the reaction WOCl4(g) + 2 H2(g) → W(s) + 1/2 O2(g) + 4 HCl(g) by optB88-vdW//rev-vdW-DF2 (remark: this method missed its lab check, putting depositions too far uphill) → electronic reaction energy ΔE$_r$ 4.10 eV, Gibbs free energy change at 200 °C for gaseous reactants and products each at 1 bar 3.01 eV, Gibbs free energy change at 300 °C for gaseous reactants and products each at 1 bar 2.79 eV, Gibbs free energy change at 400 °C for gaseous reactants and products each at 1 bar 2.57 eV
F-covered Rh(111) at a coverage of 24.1 F atoms/nm², starting from the clean surface, reaction 1/2 F2(g) → F(surface), surface unit cell of 0.75 nm² by rev-vdW-DF2//r²SCAN+rVV10 (remark: r2SCAN+rVV10 missed its lab check; a rebuilt layer, which a real surface needn't reach; r2SCAN+rVV10's magnetism here may be an artefact) → avg. reaction energy, zero to current coverage -2.10 eV, average reaction energy from 16.1 per nm² to this coverage -1.93 eV